DFT results

| Crystal | Space group | Case | Method | Result |
|---|---|---|---|---|
| ordered SrSnSe₀.₅S₁.₅ | #8 | - | DFT-PBEsol | energy of mixing from SrSnS2 and SrSnSe2 in the Cm structure -6.460 meV/atom |
| Zr₃Ta₅C₈ | #12 | neutral Ta monovacancy (site 3 of 3), 48-atom supercell | r2SCAN+SOC | density of states within about 0.4 eV of the Fermi level 0.259 states/eV per atom |
| Ir₄Ni | #87 | (100)-oriented surface, d_slab = 11.9 Å | vdW-DF3-opt2 | calculated band gap 0.00 eV |
| Hf2ZrTiSe8 | P3m1 | neutral Se vacancy (site 6 of 8), 36-atom cell, from the pure elements | PET-MAD-S 1.6+D3(BJ) (machine-learned potential) | defect formation energy 3.75 eV |